Within r2SCAN+rVV10, a ferroelectric o-phase (Pca21) ZrO2 (001) layer between two grounded W (110) contacts (8 cation planes thick, bcc W strained to fit the film, abrupt single-domain model, polarization counted from cubic fluorite, with 1 O removed for each outermost cation at its top interface, polarized away from the top interface, at the interface that the polarization points away from) (remark: not checked against measurements) is found to have a 2D density of Zr(film)···W(electrode) close contacts of 28.8 per nm², a length of the shortest contact between zirconium in the film and tungsten in the electrode of 2.76 Å and a mean contact distance between the film's zirconium and the electrode's tungsten atoms of 3.33 Å.